1. Pt5Ni3 (I-4m2): HSE06 theoretical band gap E$_g$ 0.0 eV
2. HfSSe (P6$_3$mc), +1.5% uniaxial strain along [1-100], other dimensions held: LDA theoretical band gap E$_g$ 0.5 eV
3. Nb$_6$MoRu intermetallic (I4/mmm), +3.6% shear strain between [110] and [001]: PBEsol theoretical band gap E$_g$ 0.0 eV
4. tantalum osmium silver oxide TaOsAgO$_6$ (P312): rMS-RPBEl theoretical band gap E$_g$ 0.0 eV